According to r2SCAN, the (201) facet of Sr3CaO4 (Cmmm) (top layer Sr3CaO4, then Sr3CaO4, from the bulk band edges) has an ionization energy of 4.0 eV. According to r2SCAN, the (100) surface of Ca3Al2TiO8 (P21) (ending in half a plane of O over 2 O, from the bulk band edges) has an ionization energy of 6.5 eV. At the HSE06 level, the (001) facet of K2OsCOBr5 (Pnma) (top layer O, then Br, C, Br, Br and 2 K, from the bulk band edges) shows an ionization energy of 7.0 eV. At the r²SCAN+rVV10 level, the (011) facet of K2CuNbS4 (Fddd) (top layer K, then S, from the bulk band edges) shows an ionization energy of 4.3 eV.